Computed values

Compound, Case, Theory, Remark, Thermochemical onset at 0 K [eV]
gas-phase electron-impact dissociative ionization FeH(CO) + e⁻ → CO⁺ + FeH + 2e⁻, -, PBE0-D3(BJ)//ωB97X-D3(BJ), not checked against measurements, 15.57
gas-phase electron-impact dissociative ionization WF₂(NH₂) + e⁻ → NH₂⁺ + WF₂ + 2e⁻, -, r²SCAN-D4//ωB97X-D3(BJ), not checked against measurements; a ground state's spin is unsure, 15.23
the gas-phase ion-pair formation e⁻ + TiCp2Cl → TiCpCl⁺ + Cp⁻ + e⁻, -, PBE0-D3(BJ)//ωB97X-D3(BJ), not checked against measurements, 8.58
CH₂F⁻ + CF₃ fragmentation channel in DEA to gaseous CH₂FCF₃, "parent molecule: 1,1,1,2-tetrafluoroethane", ωB97M-V//ωB97X-D3(BJ), not checked against measurements, 3.98
FeH(CO)⁻ + CO channel of dissociative attachment to FeH(CO)₂ in the gas phase, -, CCSD(T)//ωB97X-D3(BJ), not checked against measurements; a ground state's spin is unsure, -0.43
OAc⁻ + Ni(OAc) fragmentation channel in DEA to gaseous Ni(OAc)₂, -, r²SCAN-D4//ωB97X-D3(BJ), not checked against measurements; a ground state's spin is unsure, 1.31
Hf(NH₂)⁺ + NH₂⁻ channel in the electron-impact ion-pair dissociation of gas-phase Hf(NH₂)₂, -, r²SCAN-D4//ωB97X-D3(BJ), not checked against measurements; the spin-orbit correction may lower a closed shell slightly too much, 9.85
the gas-phase dissociative ionization e⁻ + RhCp(CO)(PH3) → RhCp(PH3) + CO⁺ + 2 e⁻, -, B2GP-PLYP-D3(BJ)//ωB97X-D3(BJ), not checked against measurements; a ground state's spin is unsure, 16.90